When the Sr-Er-Pa-Bi compound Sr₂ErPaBi₄ in P2/m is calculated with r2SCAN+rVV10, the electron effective mass m_n* (density of states) is 2.9 m₀, the effective density of states in the conduction band at room temperature is 1.3e+20 cm^-3, the gap to the next-higher conduction band is 0.01 eV, the hole eff. mass is 0.55 m₀, the hole DOS mass m_dh is 0.92 m₀ and the N_V (300 K) is 2.2e+19 cm^-3.

When In₂Te₃ (indium(III) telluride) in C2/m is calculated with r2SCAN+rVV10, the volume-normalised absorption cross-section of a small spherical particle in water over 400–700 nm is 8.3 μm²/μm³ and the volume-normalised absorption cross-section of a small spherical particle in water over 700–1350 nm is 2.6 μm²/μm³.

When sodium cerium neptunium sulfide (Na₄CeNp₃S₈) in R3̄m is calculated with r2SCAN shifted to the HSE06 gap, the refractive index perpendicular to the c axis at 589 nm is 2.98 and the refractive index along the c axis at 589 nm is 2.31.

We ran r2SCAN meta-GGA on Sc₆Ge₂SeS₃ in C2/m and found that its Sc 3d projected DOS at the Fermi level (states/eV per Sc atom) is 0.49, its Ge 4s projected DOS at the Fermi level (states/eV per Ge atom) is 0.002, its Ge 4p projected DOS at the Fermi level (states/eV per Ge atom) is 0.11, its Se 4p projected DOS at the Fermi level (states/eV per Se atom) is 0.063 and its S 3p projected DOS at the Fermi level (states/eV per S atom) is 0.045.

We ran r2SCAN+rVV10 shifted to the HSE06 gap on AgCsBrCl in P4/nmm and found that its optical absorption edge at 1 μm⁻¹ (direct transitions only) is 4.07 eV, its calculated onset energy in excess of the band gap E_g is 0.91 eV, its optical absorption edge at 10 μm⁻¹ (direct transitions only) is 4.68 eV, its 589 nm absorption coefficient due to k-conserving transitions is 0.00 per μm and its ideal solar cell efficiency for a 0.5 μm thick absorber with direct absorption only is 0.0 %.

When Ca2Ni3Sn5 in Cmc21 is calculated with r2SCAN meta-GGA, the plasma energy ħω_p is 3.22 eV, the √⟨v_F²⟩ is 5.11 ×10⁵ m/s, the ρλ is 25.6 ×10⁻¹⁶ Ω m², the smallest intraband plasma frequency is 1.69 eV, the maximum plasma frequency is 4.59 eV and the product of bulk resistivity and mean free path (ρ_0λ) along the optimal axis is 13.1 ×10⁻¹⁶ Ω m².

When Li7Ba2 in R-3m is calculated with r2SCAN meta-GGA, the Ba 5d projected DOS at the Fermi level (states/eV per Ba atom) is 1.38.

We ran r2SCAN meta-GGA on the Mg-Zn-Ga compound Mg₁₂Zn₆Ga in R3̄ and found that its atomic volume is 18.8 Å3/atom.